Calculated properties

We ran PET-MAD, in a cluster expansion on structures that the potential relaxed and DFT didn't on trigonal GeNaSbTe3 (P3m1) (pair: Ge Sb) and found that its order–disorder transition temperature from an MLIP-based cluster expansion is 290 K, its complete disordering temperature (MLIP-based cluster expansion) is 300 K, its fraction of antisite defects at 1000 K (ML potential cluster expansion) is 50 % and its cluster-expansion ordering energy based on a machine-learned interatomic potential is 7 meV/atom.
We ran PET-MAD, in a cluster expansion on structures that the potential relaxed and DFT didn't on monoclinic Cd3STe2 (Cc) (pair: S Te) and found that its order–disorder transition temperature from an MLIP-based cluster expansion is 170 K, its complete disordering temperature (MLIP-based cluster expansion) is 170 K, its fraction of antisite defects at 1000 K (ML potential cluster expansion) is 66.7 % and its cluster-expansion ordering energy based on a machine-learned interatomic potential is 7 meV/atom.